Calculated properties

CuScY, (110) film, approximately 12 Å thick, indexed in the ordered unit cell, with Pd on the outermost Cu sites
functional: BLYP
net magnetization: 0.00 μB per atom

InTiMg4 [Amm2, orthorhombic]
functional: AM05
net magnetization: 0.24 μB per atom

Ni5Ge [Cmmm, orthorhombic]
functional: v2-sregTM
net magnetization: 0.27 μB per atom

TiV2O5 [Cmcm, orthorhombic], (001) facet, 4.9 Å slab
functional: DFT-r2SCAN
net magnetization: 0.50 μB per atom

V2Ni2O7 [C2/c, monoclinic]
functional: DFT-HSE06
remark: not the ground state
net magnetization: 0.36 μB per atom

CrCa3N3 [Cmcm, orthorhombic], (001) facet, 5.0 Å slab
functional: DFT-HSE06
net magnetization: 0.14 μB per atom

CrPO5 [P4/n], sheet, 1 layer
functional: r2SCAN+rVV10
net magnetization: 0.14 μB per atom

ZnIrMnTi [F-43m, cubic], (110) facet, 4.2 Å slab
functional: DFT-r2SCAN
remark: doubtful
net magnetization: 0.74 μB per atom